| Compound | Symmetry | System | Theory | Remark | Result |
|---|---|---|---|---|---|
| orthorhombic PtCoFe2B2 | Fmm2 | - | PET-OMat-S (machine-learned potential) | - | lowest zone-center optical phonon frequency (negative if imaginary) -89.16 cm-1 |
| GdFe2B2 | I4/mmm | (100) surface, 7.2 Å film | vdW-DF-cx+U | - | work function φ 4.34 eV |
| tetragonal Ag8Sc | I4/mmm | (110) surface plane, 6.1 Å film | r2SCAN | - | surface energy γ 0.93 J m⁻² |
| triclinic Sn2Si5 | P1 | - | HSE06 | - | density of electronic states g(E) within roughly 0.4 eV on either side of the Fermi level 0.043 states/eV per atom |
| orthorhombic In2BaS2Se2 | Cccm | - | r2SCAN | - | unit-cell parameter a 6.710 Å; lattice parameter b 11.28 Å; c 11.23 Å |
| ZnYPS | - | Br dopant on a S site (Br_S) in a sheet, 1 in 8 | HLE17 | doubtful | work function φ 5.64 eV |
| orthorhombic AgSbSe | Pnma | (010) surface plane, 10.7 Å film | r2SCAN | - | surface energy γ 0.37 J m⁻² |
| CaMnF6 | C2/m | (100) surface, 7.8 Å film | r2SCAN | - | surface energy γ 0.32 J m⁻² |
| Ni4SrP2 | - | film, in (001) orientation,, about 9 Å thick (on the ordered crystal's own axes), with Ba for the outermost Sr | PBEsol | - | work function φ 3.20 eV |
| ZrTi3Pt4Si4 | Pm | neutral Pt vacancy (site 3 of 4), 24-atom cell | PBEsol | - | density of electronic states g(E) within roughly 0.4 eV on either side of the Fermi level 0.492 states/eV per atom |
| rhombohedral SnNiO3 | R-3 | (10-11) surface plane, 8.6 Å film | SOGGA | - | highest spin magnetic moment among all atomic sites 1.549 Bohr magnetons |
| rhombohedral ZnHgO2 | R-3m | (11-20) surface plane, 8.0 Å film | r2SCAN+D4 | - | calculated bandgap 1.41 eV |
| tetragonal Ga3In2P5 | I-4m2 | (100) surface plane, 5.9 Å film | PBEsol | - | electron affinity χ 4.94 eV |
| tetragonal Sn3Pd12Pt | P4/mmm | neutral Pd vacancy (V_Pd) (site 3 of 5), 32-atom cell, from the pure elements | vdW-DF2 | doubtful: it includes the strain energy of another functional's geometry | formation energy -0.28 eV |
| monoclinic Sn3TiS5Se3 | Pm | - | HSE06+D3(BJ) | - | E_form -0.74 eV/atom |
| tetragonal GaRhZr4 | I422 | - | r2SCAN | - | density of electronic states g(E) within roughly 0.4 eV on either side of the Fermi level 0.947 states/eV per atom |